First-principles data

A surface O atom (bonded to H and Si, and to Fe of the adsorbate; 0.1 Å above the adsorbate-free surface's top heavy atom) beside the adsorbed product of the step O-Fe(C5H5)* + H2S → O-Fe(SH)* + CpH (earlier: FeCp2 binds at O-H and loses Cp as CpH) on OH-terminated α-cristobalite SiO2(101) bearing 4.9 single Si–OH groups per square nanometer (surface concentration Γ = 0.61 nm⁻²) was studied in r2SCAN+rVV10 (remark: the product may have lower forms), where its O-H bond distance equals 0.96 Å, its O-Si bond distance equals 1.68 Å and its r(O_surf–Fe_ads) equals 2.08 Å.
Within r2SCAN+rVV10, a surface O atom (bonded to H and 2 Hf; level with the adsorbate-free surface's top heavy atom) beside reacted hexafluoroacetylacetone (enol) (split into C5HF6O2 (on Hf and O) and H (on O)) on pristine (001) facet of m-HfO2 (surface concentration Γ = 0.95 nm⁻²) (remark: the surface is metastable, as it has a lower form; other products may be lower) is found to have an O-H bond distance of 0.97 Å, a length of the shortest oxygen–hafnium bond of 2.07 Å and a longest O–Hf bond length of 2.25 Å.
A surface O atom (bonded to H and 2 Zr; accepting an H bond from O, donating an H bond to O; 0.2 Å below the adsorbate-free surface's top heavy atom) beside reacted acetic acid (split into C2H3O2 (on Zr) and H (on O)) on hydroxylated monoclinic ZrO2 (001) facet with 7.5 μ-OH groups per nm² (surface concentration Γ = 0.93 nm⁻²) was studied in r2SCAN+rVV10 (remark: other products may be lower), where its O-H bond distance equals 1.01 Å, its O-Zr bond distance equals 2.14 Å, its accepted H-bond length (H···acceptor, O donor) equals 1.85 Å and its hydrogen-bond distance from the donated H to the O acceptor equals 1.59 Å.
A surface O atom (bonded to H and 2 Al, and to Zr of the adsorbate; level with the adsorbate-free surface's top heavy atom) beside the adsorbed product of the step O-H* + O-Zr(C5H5)(NMe2)2* → (O)2Zr(C5H5)(NMe2)* + HNMe2 (earlier: ZrCp(NMe2)3 binds at O-H and loses NMe2 as HNMe2) on hydroxylated α-Al2O3(0001) surface with 15.3 bridging OH groups per nm² (surface concentration Γ = 0.73 nm⁻²) was studied in r2SCAN+rVV10 (remark: the product may have lower forms), where its O-H bond distance equals 0.96 Å, its length of the shortest oxygen–aluminum bond equals 1.87 Å, its longest O–Al bond length equals 2.00 Å and its r(O_surf–Zr_ads) equals 2.36 Å.